Computed values

HSE06@PBE gives an isolated sheet of monoclinic ordered MoS₁.₅Te₀.₅ (Cm) (2-layer stack) a theoretical band gap of 1.07 eV.

HSE06@PBE gives monoclinic ordered In₀.₅Ga₀.₅AlO₃ (Cm) a theoretical band gap of 4.15 eV.

PBE gives a (112̄0)-oriented surface of rhombohedral NiPd (R3̄m) (8.1 Å thin film) a theoretical band gap of 0.00 eV.

HSE06 gives triclinic CrWMo₂O₁₂ (P1) a theoretical band gap of 2.29 eV.